Computed values

Al5Co2Ir2Rh (P4/mmm, #123); MACE-MPA-0 (machine-learned potential); bulk elastic modulus 220 GPa
Mo2CrN (P63/mmc); r2SCAN+rVV10; magnetization M 0.66 μB per atom
ordered Ge0.5Sn0.25Si0.25O2 (Pmmm, #47), uniaxial strain ε = -2% along [001]; r2SCAN; directionally averaged hole effective mass (harmonic mean) 1.409 m0; strain-induced change in total energy 6.533 meV per atom; stress along the uniaxial loading direction (positive for tension) -10.41 GPa
Al2As3In (Imm2, #44); r2SCAN; bulk elastic modulus 70 GPa
ordered Ge0.75Sn0.25Se0.5Te0.5 (P4/mmm, #123); PBEsol; heat of formation -0.14 eV per atom
InPTeZn (R3m, #160); r2SCAN (remark: without LO-TO splitting); top zone-centre optical mode 323 cm⁻¹
BaPt3Cu2 (P6/mmm), +2.4% uniaxial strain along [0001]; HSE06; calculated electronic band gap 0.00 eV
C49 hafnium digermanide; HSE06 (remark: doubtful: it includes the strain energy of another functional's geometry); heat of formation -0.52 eV per atom